First-principles data

θ-Ga$_2$Cu, point defect Ga$_\text{i}$ (q = 0), 24-atom host supercell, Ga-rich regime; r²SCAN (remark: doubtful: it includes the strain energy of another functional's geometry); E$_{form}$ 1.7 eV
Te5Se7 (space group P1), neutral Se vacancy (site 5 of 7), 36-atom cell, Se-rich; r²SCAN (remark: doubtful: it includes the strain energy of another functional's geometry); E$_{form}$ 0.7 eV
BiSbSe2Te, neutral Sb vacancy in a sheet, 20-atom cell, from the pure elements; LDA; E$_{form}$ 2.5 eV
Ti$_2$AlCu intermetallic (space group P4/mmm), point defect H$_\text{i}$ (q = 0), 32-atom supercell, referenced to the pure elements; LDA (remark: doubtful: it includes the strain energy of another functional's geometry); E$_{form}$ -0.7 eV
B$_2$NP (space group R3m), point defect H$_\text{i}$ (q = 0), 28-atom supercell, referenced to the pure elements; GGA-PBEsol (remark: doubtful: it includes the strain energy of another functional's geometry); E$_{form}$ 0.8 eV
ordered Hf$_{0.25}$Zr$_{0.5}$Ti$_{0.25}$Si (space group Pm), point defect Ti$_\text{Zr}$ (q = 0) (site 2 of 2), 32-atom supercell, referenced to the pure elements; SevenNet-0 (machine-learned potential); E$_{form}$ 0.4 eV
GeSi$_2$C$_3$ (space group Cm), point defect Va$_\text{Si}$ (q = 0) (site 1 of 4), 36-atom supercell, referenced to the pure elements; GGA-PBEsol; E$_{form}$ 1.6 eV
CaHfAg$_2$Sn$_4$ intermetallic (space group P4/mmm), point defect Va$_\text{Ag}$ (q = 0) (next to 4 Ca and 8 Sn), 32-atom supercell, referenced to the pure elements; GGA-PBEsol; E$_{form}$ 0.3 eV
GeSSe, point defect Va$_\text{Ge}$ (q = 0) in a sheet, 48-atom supercell, referenced to the pure elements; PET-MAD-S 1.6 (machine-learned potential); E$_{form}$ 2.4 eV
defect chalcopyrite Ga$_2$ZnTe$_4$, point defect Va$_\text{Ga}$ (q = 0) (site 2 of 2), 35-atom supercell, referenced to the pure elements; PET-OMat-S (machine-learned potential); E$_{form}$ 2.1 eV
B20 RhSi (space group P2$_1$3), point defect Va$_\text{Rh}$ (q = 0), 32-atom host supercell, Si-rich regime; PET-OMat-S (machine-learned potential); E$_{form}$ 0.2 eV
TiNbAl$_6$ intermetallic (space group C2/m), point defect Va$_\text{Al}$ (q = 0) (next to 8 Al, 3 Nb and 1 Ti), 24-atom supercell, referenced to the pure elements; LDA (remark: doubtful: it includes the strain energy of another functional's geometry); E$_{form}$ 3.0 eV
Nb$_2$SC MAX phase, point defect Va$_\text{S}$ (q = 0), 32-atom supercell, referenced to the pure elements; PW91 (remark: doubtful: it includes the strain energy of another functional's geometry); E$_{form}$ 2.2 eV
Cd5HgSe5Te (space group P3m1), neutral Te-on-Se antisite (site 5 of 5), 36-atom cell, from the pure elements; PET-MAD-S 1.6 (machine-learned potential); E$_{form}$ 0.4 eV
lutetium thallium selenide (LuTlSe$_2$) (space group R$\bar{3}$m), point defect Cu$_\text{i}$ (q = 0), 28-atom supercell, referenced to the pure elements; LDA (remark: doubtful: it includes the strain energy of another functional's geometry); E$_{form}$ 1.4 eV
HfSSe (space group P3m1), point defect Va$_\text{Hf}$ (q = 0), 27-atom supercell, referenced to the pure elements; PBE+D3(BJ); E$_{form}$ 7.2 eV
Zr$_3$Sn intermetallic (space group Fm$\bar{3}$m), point defect Zr$_\text{Sn}$ (q = 0), 32-atom host supercell, Zr-rich regime; PET-OMat-S (machine-learned potential); E$_{form}$ 0.2 eV
β-Si$_3$N$_4$, point defect Va$_\text{N}$ (q = 0) (site 1 of 2), 28-atom host supercell, N-rich regime; GGA-PBEsol (remark: doubtful); E$_{form}$ 5.8 eV
GeSb2Te4 (space group R-3m), neutral Te vacancy (next to 3 Sb and 3 Te), 28-atom cell, from the pure elements; GGA-PBEsol; E$_{form}$ 0.7 eV
ordered In$_{0.4}$Ga$_{0.2}$Al$_{0.4}$As (space group Cm), point defect Ga$_\text{In}$ (q = 0) (site 2 of 2), 30-atom supercell, referenced to the pure elements; PET-OMat-S (machine-learned potential); E$_{form}$ -0.3 eV
Ga2AlAs3 (space group Pm), neutral Al vacancy (site 2 of 2), 24-atom cell, from the pure elements; GGA-PBE; E$_{form}$ 3.5 eV
Mg3HgS3Se (space group Pm), neutral Se vacancy, 32-atom cell, from the pure elements; GGA-PBEsol; E$_{form}$ 1.5 eV
dhcp Al, point defect N$_\text{i}$ (q = 0), 48-atom supercell, referenced to the pure elements; r²SCAN+D4 (remark: doubtful); E$_{form}$ -0.8 eV
lead cadmium tin telluride (Pb$_2$CdSn$_3$Te$_6$) (space group P4/mmm), point defect Cd$_\text{Te}$ (q = 0) (next to 1 Cd, 1 Pb and 4 Sn), 24-atom supercell, referenced to the pure elements; r²SCAN (remark: doubtful: it includes the strain energy of another functional's geometry); E$_{form}$ 1.5 eV
GaAlB2N4 (space group P3m1), neutral Al-on-B antisite (4-fold site), 32-atom cell, from the pure elements; LDA (remark: doubtful); E$_{form}$ -0.9 eV
ordered Hf$_{0.5}$Zr$_{0.5}$TaS$_4$ (space group P2/m), point defect Zr$_\text{Ta}$ (q = 0) (site 2 of 2), 24-atom supercell, referenced to the pure elements; AM05 (remark: doubtful: it includes the strain energy of another functional's geometry); E$_{form}$ -1.4 eV
tungsten molybdenum sulfide (W$_2$MoS$_6$) (space group Cm), point defect Va$_\text{S}$ (q = 0) (site 5 of 6), 36-atom supercell, referenced to the pure elements; r²SCAN+rVV10 (remark: doubtful: it includes the strain energy of another functional's geometry); E$_{form}$ 3.6 eV
MgCu2-type V$_2$Zr, neutral vanadium-on-Zr antisite defect, 24-atom host supercell, V-rich regime; GGA-PBEsol; E$_{form}$ 0.6 eV
molybdenum telluride (MoTe$_2$), point defect Va$_\text{Te}$ (q = 0) (site 2 of 2) in a sheet, 36-atom host supercell, Te-rich regime; RPBE (remark: doubtful: it includes the strain energy of another functional's geometry); E$_{form}$ 1.5 eV
HfTiB2 (space group P21/m), neutral O interstitial, 32-atom cell, from the pure elements; GGA-PBEsol (remark: doubtful: it includes the strain energy of another functional's geometry); E$_{form}$ -3.6 eV
Ga$_3$PAs$_2$ (space group P3m1), point defect Va$_\text{P}$ (q = 0), 24-atom supercell, referenced to the pure elements; WC (remark: doubtful: it includes the strain energy of another functional's geometry); E$_{form}$ 3.1 eV
sodium mercury phosphide (Na$_4$HgP$_2$) (space group R$\bar{3}$m), point defect P$_\text{i}$ (q = 0), 28-atom supercell, referenced to the pure elements; r²SCAN; E$_{form}$ 1.2 eV